Calculated properties

Q: What does r2SCAN+D3(BJ) give for FSY [Pnma, No. 62] (-1% (001) biaxial strain)?
A: The lowest optical-branch frequency at the BZ center (negative for an imaginary mode) is 38.66 cm^-1, the ε∞ (isotropic average) is 4.221 and the n_avg (long-wavelength limit, mean over directions) is 2.054.

Task: estimate the HSE06 hybrid DFT result for Al2GaNP2 [P3m1, No. 156] (+0.5% (0001) biaxial strain).
Answer: cell parameter a 3.618 Å, density ρ 3.252 g/cm³, avg. NN distance rNN 2.154 Å, shortest bond length from Ga to its first coordination sphere 1.967 Å and maximum first-shell Ga–neighbour separation r_max 1.967 Å

Q: What does TPSS give for AlB4N5 [I-4m2, No. 119]?
A: The theoretical Eg^dir is 3.708 eV.

Q: What does LAK give for Cd4MgS2Se3 [Imm2, No. 44] (remark: doubtful: it includes the strain energy of another functional's geometry)?
A: The E_f is -0.99 eV/atom.

Q: What does r2SCAN meta-GGA give for N4Ti3 [R-3m, No. 166] (remark: without LO-TO splitting)?
A: The highest phonon wavenumber at q = 0 (without LO–TO splitting) is 715 cm^-1.

Task: estimate the mBEEF result for CuF2K [R-3m, No. 166].
Answer: E_f -2.14 eV/atom

Q: What does r2SCAN meta-GGA give for CuHf2Mo [Fm-3m, No. 225]?
A: The electronic DOS in a window of about ±0.2 eV centered on the Fermi energy is 0.663 states/eV per atom, the mean Fermi speed is 4.321 10⁵ m/s, the arithmetic mean of the Voigt and Reuss shear moduli is 64.01 GPa, the aggregate Young's modulus Y (VRH) is 169.1 GPa, the second-order elastic constant C11 is 228.3 GPa and the second-order elastic constant C12 is 121.8 GPa.

Task: estimate the WC result for cubic F6SiTl2.
Answer: mean atomic volume 15.8 Å^3/atom

Task: estimate the HISS result for MgRh2NiC [P4/mmm] (-0.8% biaxial strain in the (110) plane) (remark: without LO-TO splitting).
Answer: highest phonon wavenumber at q = 0 (without LO–TO splitting) 505 cm^-1

Q: What does r2SCAN meta-GGA give for Fr4CuBr3 [Cmmm]?
A: The cell parameter a is 10.59 Å, the unit-cell parameter b is 14.94 Å, the unit-cell parameter c is 5.274 Å, the density ρ is 4.756 g/cm³, the avg. NN distance rNN is 3.731 Å and the average nearest-neighbor distance around Fr (CN = 6) is 3.737 Å.

Task: estimate the DFT (PBEsol) result for CdMg4S4Se [I-4m2, No. 119] (remark: without LO-TO splitting).
Answer: highest phonon wavenumber at q = 0 (without LO–TO splitting) 391 cm^-1

Q: What does r2SCAN+rVV10 give for Au2RuBr6 [R-3]?
A: The mean atomic volume is 25.7 Å^3/atom.